First-principles data

Q: What does r²SCAN give for B4MoNbReV (Cm, monoclinic) (1:1 superlattice)?
A: The mean distance from Mo to its 7 nearest neighbours is 2.349 Å and the mean distance from Re to its 7 nearest neighbours is 2.347 Å.